According to CCSD(T)//ωB97X-D3(BJ), the gas-phase electron-impact dissociative ionization e + ReO2H → ReO2⁺ + H + 2e (remark: not checked against measurements; a ground state's spin is unsure) has a thermochemical onset at 0 K of 12.44 eV.
At the r2SCAN-D4//ωB97X-D3(BJ) level, the gas-phase ion-pair dissociation e⁻ + TiOF2 → TiOF⁺ + F⁻ + e⁻ (remark: not checked against measurements) shows a thermochemical onset at 0 K of 10.89 eV.
At the B2GP-PLYP-D3(BJ)//ωB97X-D3(BJ) level, the gas-phase dissociative ionization e⁻ + borazine → H5B3N3⁺ (SMILES [B]1NBNBN1) + H + 2 e⁻ (remark: not checked against measurements) shows a thermochemical onset at 0 K of 11.22 eV.
At the ωB97M-V//ωB97X-D3(BJ) level, the gas-phase dissociative ionization e⁻ + IrMe3 → IrMe2⁺ + CH3 + 2 e⁻ (remark: not checked against measurements; includes a large, rough spin-orbit shift) shows a thermochemical onset at 0 K of 10.50 eV.